Compound & Space group & Case & Theory & Remark & Result \\
\hline
NaLi2Zr3Rh3Sn3 & Imm2, #44 & - & HISS & - & shear modulus (Hill average) 76.99 GPa; Young's modulus (Hill average) 195.1 GPa; highest zone-centre vibration of the computed cell 410.4 cm⁻¹; energy of mixing from LiZrRhSn and NaZrRhSn in the F-43m structure 5.630 meV/atom; Poisson's ratio (Hill average) 0.267; longitudinal speed of sound in a polycrystal 5.491 km/s \\
Sn3HgPb2S6 & P-31m & - & LDA & - & energy of formation -0.52 eV/atom \\
In2Ga3P3Te2Se & Pmm2, #25 & - & r²SCAN & - & hole mass (harmonic mean over directions) 0.511 m_e; highest zone-centre vibration of the computed cell 365.1 cm⁻¹; energy of mixing from In2Ga3P3Se3 and In2Ga3P3Te3 in the Pmm2 structure 8.010 meV/atom \\
Mg3Zn4S5Se2 & R3m, #160 & - & r²SCAN & - & volume 21.8 Å³/atom \\
HoCo3B2 & P6/mmm, #191 & +3% uniaxial strain along [11-20] & HSE06 & - & calculated band gap 0.00 eV \\
Ca2AgSb & Fm-3m, #225 & - & LDA & - & lowest optical phonon at the zone centre (negative if imaginary) 69.54 cm⁻¹ \\
boron monoselenide (BSe) & Fmm2, #42 & - & r²SCAN+rVV10 & - & calculated smallest direct gap 3.263 eV \\
SrAs2Se2S2 & P1, #1 & - & PBEsol & - & shear modulus (Hill average) 7.89 GPa; Young's modulus (Hill average) 21.02 GPa; highest zone-centre vibration of the computed cell 366.2 cm⁻¹; energy of mixing from SrAs2S4 and SrAs2Se4 in the P1 structure -3.771 meV/atom; Poisson's ratio (Hill average) 0.332; longitudinal speed of sound in a polycrystal 2.772 km/s \\
Ca2Pd2In & Immm & - & PBEsol & - & calculated band gap 0.00 eV \\
Al4NSb3 & I-42m & - & HSE03+SOC & - & calculated smallest direct gap 0.641 eV \\
Mg2Zn2STe3 & Pmm2, #25 & +1% uniaxial strain along [100] & PBEsol & doubtful & static permittivity 9.9 \\
K2GaF5 & P4/mmm, #123 & - & r²SCAN & - & lattice constant a 5.914 Å; lattice constant c 3.852 Å; density 2.994 g/cm³; mean distance to the nearest neighbour 2.120 Å \\
Ac2Lu2Te3S3 & Cm & - & HSE06 & - & mean distance from S to its 2 nearest neighbours 2.696 Å; mean distance from Te to its 2 nearest neighbours 3.031 Å \\
Ca3In3S3ICl2 & Cm & - & rVV10 & - & volume 29.6 Å³/atom \\
LaH2Br & R-3m, #166 & at 4.5 GPa & HSE06+D3 & - & calculated band gap 3.24 eV \\
TiNi2Ge & P6_3/mmc, #194 & - & r²SCAN & - & volume 12.9 Å³/atom \\
CsKNa2Te2 & P4mm, #99 & - & PBEsol & - & hole mass (harmonic mean over directions) 0.910 m_e; shear modulus (Hill average) 7.94 GPa; Young's modulus (Hill average) 20.65 GPa; elastic constant C11 31.50 GPa; elastic constant C12 6.78 GPa \\
Ti4Pt3NiGe4 & R3m, #160 & - & PBEsol & - & volume 16.6 Å³/atom \\
CuAu-ordered copper indium sulfide & - & -0.5% biaxial strain in the (001) plane & HSE06 & - & lowest optical phonon at the zone centre (negative if imaginary) 68.42 cm⁻¹ \\
MgCdZn2Se4 & P3m1 & - & r²SCAN & without LO-TO splitting & top optical phonon 310 cm-1 \\
V3GaO8 & Cm, #8 & - & SevenNet-l3i5 (machine-learned potential) & - & lowest optical phonon at the zone centre (negative if imaginary) 97.08 cm⁻¹ \\
ZrAgInAl & Pmmm, #47 & - & MS-B86bl & - & energy of formation -0.35 eV/atom \\
MnPd5P & P4/mmm, #123 & - & r²SCAN & - & lowest optical phonon at the zone centre (negative if imaginary) 85.41 cm⁻¹ \\
GeSi9C2 & Pmm2 & - & r²SCAN & - & volume 16.5 Å³/atom \\